First-principles data

| crystal | space group | case | method | mean atomic volume [Å^3/atom] |
|---|---|---|---|---|
| Hf₃Zr₃PtSb₂ | P6̄2m, No. 189 | (0001) plane strained biaxially by +2% | r2SCAN | 22 |